Q: What does r²SCAN+rVV10 give for SrGe2I6 (C2/m) (-2% isotropic strain within the (001) plane) (remark: doubtful)?
A: The hole mass (harmonic mean over directions) is 0.961 m_e.

Task: estimate the B3LYP result for Mg2ZnHg9S6Te6 (Cm).
Answer: computed band gap 0.61 eV

Q: What does r²SCAN give for Sn4S3Te (Amm2) (-0.8% isotropic strain within the (100) plane)?
A: The volume is 26.9 Å³/atom.

Task: estimate the r²SCAN result for LuScSi (I4/mmm) (-1% biaxial strain in the (001) plane).
Answer: strain normal to the (001) plane 0.372 %

Task: estimate the SevenNet-0 (machine-learned potential) result for the Sc-Pt-Ga compound ScPt2Ga7 (I4/mmm) (-1.2% isotropic strain within the (110) plane).
Answer: volume 17.8 Å³/atom

Task: estimate the r²SCAN+D3(BJ) result for C4H9NO4Se (Pc) (-0.8% isotropic strain within the (001) plane) (remark: doubtful).
Answer: mean electron effective mass 2.78 m_e

Task: estimate the r²SCAN result for CdBeZn2S4 (I-42m).
Answer: computed smallest direct gap 2.881 eV

Task: estimate the MACE-MPA-0 (machine-learned potential) result for Al3Ti9CN2 (P-3m1).
Answer: formation energy -0.87 eV/atom